DFT results

compound & symmetry & system & theory & volume [Å³ per atom] \\
\hline
BK2O4Sc & No. 216 & - & PBEsol & 15.0 \\
wurtzite AlP & - & P = 2 GPa & MACE-MPA-0 (machine-learned potential) & 20.4 \\